First-principles data

At the hybrid DFT (HSE06) level, the point defect N(Si) in beta-silicon nitride in P63/m (charge 0, spin 1/2, about C1 symmetry, nucleus: N with 2 Si at 1.64 Å, 2.31 Å from the atom with the most spin) shows a smallest-magnitude principal value of the ¹⁴N hyperfine tensor of 36.9 MHz, an intermediate-magnitude principal value of the ¹⁴N hyperfine tensor of 37.4 MHz, a ¹⁴N hyperfine A-tensor eigenvalue with the largest absolute value of 63.9 MHz and a core spin-polarisation contribution to the ¹⁴N Fermi contact term of -8.12 MHz.